DFT results

Task: estimate the DFT-PBEsol result for orthorhombic NiAg$_2$CuSn$_2$ (Immm, #71).
Answer: density 9.160 g/cm³, avg. NN distance r$_{NN}$ 2.647 angstrom, lattice constant a 3.956 angstrom, length of lattice vector b 4.180 angstrom, unit-cell edge length c 12.62 angstrom and mean Ag-site bond distance (CN = 9) 2.776 angstrom

Q: What does r²SCAN+rVV10 give for tetragonal Mg$_2$AgAlTe$_4$ (I$\bar{4}$2m, #121) (-1% (100) biaxial strain)?
A: The hole effective mass (harmonic mean over directions) is 0.469 mₑ, the E(ε) − E(0) is 0.886 meV per atom and the direction-averaged in-plane stress σ$_{ip}$ (positive for tension) is -0.443 GPa.

Q: What does PET-OMat-S (machine-learned potential) give for tetragonal Ru$_5$Au (P4/mmm, #123) (in the unit cell of Pt$_5$Au)?
A: The elastic constant C$_{44}$ is 69.80 GPa, the Poisson's ratio (Hill) is 0.273, the isotropic aggregate V$_P$ is 4.621 km/s, the v$_t$ (polycrystal) is 2.582 km/s and the θ$_D$^el is 339.9 K.

Task: estimate the PBEsol+DMFT result for cubic SnFe$_3$ (Pm$\bar{3}$m, #221).
Answer: largest persistent d-electron local moment in the paramagnet 1.764 μ_B, largest instantaneous d-shell moment m$_{inst}$ 2.296 μ_B and quasi-particle mass in units of the bare band mass 4.715